DFT results

Crystal, Case, Functional, Remark, Result
a-SiO2 (4.1 OH/nm²), "reaction O-[C5H10F3Si]* + MoO2Cl2 → O-MoOCl2(O[C5H10F3Si])* at a full inhibitor layer of (dimethylamino)dimethyl(3,3,3-trifluoropropyl)silane (bound by SiMe2(C2H4CF3)(NMe2) + H* → SiC5H10F3* + C2H7N; 2.1 per nm²), 1.45 nm² supercell, gas pressure 10 Pa", transition-state theory on HSE06-D3(BJ)//r²SCAN+rVV10, not checked against measurements; an unconfirmed saddle; one patch of a glass that a learned potential made; the slab has a lower form; with estimated vibrations, "log10 k_fwd (k_fwd in s⁻¹, adsorbed reactant) at 400 °C -3.5"
amorphous Al2O3 with 7.2 OH per nm², "reaction MoCl5 → MoCl4* + Cl* at a full inhibitor layer of octylphosphonic acid (bound by OctPO3H2 → OctPO3H2*; 4.5 per nm²), 1.11 nm² cell, gas at 10 Pa", transition-state theory on optB88-vdW//r²SCAN+rVV10, "not checked against measurements; from a constrained structure, not a true saddle; one patch of a glass that a learned potential made; the reference layer relaxed to a lower form; the slab has a lower form; with estimated vibrations", "log10 k_fwd (k_fwd in s⁻¹, adsorbed reactant) at 400 °C -26.7"
Cu2O(100) with 5.6 bridging OH per nm² (a model of copper's native oxide), "reaction O-H* + MoO2(acac)2 → O-MoO(OH)(acac)2* (MoO2(acac)2 = bis(acetylacetonato)dioxomolybdenum), 1.43 nm² cell, gas at 10 Pa", transition-state theory on optB88-vdW//r²SCAN+rVV10, "r2SCAN+rVV10 missed its lab check on sticking probabilities; a higher saddle may lie on the way; an unconfirmed saddle; crowded by its periodic images; from a constrained structure, not a true saddle; with estimated vibrations", "log10 k_fwd (k_fwd in s⁻¹, adsorbed reactant) at 250 °C 2.6"
clean (0001) facet of Ru, "reaction HfCl4 → HfCl3* + Cl* at a full inhibitor layer of CF3COOH (bound by CF3COOH → C2O2F3* + ½ H2; 6.3 per nm²), less one molecule per cell,, 1.57 nm² supercell, gas pressure 10 Pa", transition-state theory on rev-vdW-DF2//r²SCAN+rVV10, "not checked against measurements; from a constrained structure, not a true saddle; includes a rearrangement of the surface; the inhibitors move aside, over an unknown barrier; the top may be a constrained point on the way into the layer; with estimated vibrations", "log10 k_fwd (k_fwd in s⁻¹, adsorbed reactant) at 250 °C 1.7"
a-Si3N4 with 4.3 NH2/nm² and 4.3 NH/nm², "reaction [C2H3O2]* + MoCp2H2 → H* + [C2H3O2]MoH(C5H5)2 (MoCp2H2 = bis(cyclopentadienyl)dihydridomolybdenum) at a full inhibitor layer of acetic acid (bound by AcOH + NH2* → C2H3O2* + NH3; 4.3 per nm²), 1.16 nm² supercell, gas pressure 10 Pa", transition-state theory on rev-vdW-DF2//r²SCAN+rVV10, not checked against measurements; its edge-sharing tetrahedra may be unusually reactive; one patch of a glass that a learned potential made; the slab has a lower form; with estimated vibrations, "log10 k_fwd (k_fwd in s⁻¹, adsorbed reactant) at 250 °C -18.9"
bare TiN(100) surface, "reaction [C5H7O2]* + Ru(EtCp)(NC4H4) → EtCp* + [C5H7O2]Ru(NC4H4)* (Ru(EtCp)(NC4H4) = (ethylcyclopentadienyl)(pyrrolyl)ruthenium) at a full inhibitor layer of acetylacetone (enol) (bound by Hacac → C5H7O2* + ½ H2; 3.4 per nm²), 1.78 nm² supercell, gas pressure 10 Pa", transition-state theory on optB88-vdW//r²SCAN+rVV10, "not checked against measurements; from a constrained structure, not a true saddle; its electronic state is in doubt; with estimated vibrations", "log10 k_fwd (k_fwd in s⁻¹, adsorbed reactant) at 250 °C -51.5"
a-HfO2 (6.7 OH/nm²), "reaction O-H* + HfCp(NMe2)3 → O-Hf(C5H5)(NMe2)2* + HNMe2 (HfCp(NMe2)3 = (cyclopentadienyl)tris(dimethylamido)hafnium) at a full inhibitor layer of 1-octanethiol (bound by OctSH + OH* → C8H17S* + H2O; 4.2 per nm²), 1.19 nm² supercell, gas pressure 10 Pa", transition-state theory on HSE06-D3(BJ)//r²SCAN+rVV10, "not checked against measurements; from a constrained structure, not a true saddle; one patch of a glass that a learned potential made; with estimated vibrations", "log10 k_fwd (k_fwd in s⁻¹, adsorbed reactant) at 250 °C -111.2"
bare W(110), "reaction HfCpCl3 → C5H4Cl3Hf* + H* (by C-H scission; HfCpCl3 = trichloro(cyclopentadienyl)hafnium) at a full inhibitor layer of butanethiol (bound by BuSH → C4H9S* + ½ H2; 6.1 per nm²), 1.48 nm² cell, gas at 10 Pa", transition-state theory on rev-vdW-DF2//r²SCAN+rVV10, "not checked against measurements; from a constrained structure, not a true saddle; the inhibitors move aside, over an unknown barrier; with estimated vibrations", "log10 k_fwd (k_fwd in s⁻¹, adsorbed reactant) at 250 °C -39.2"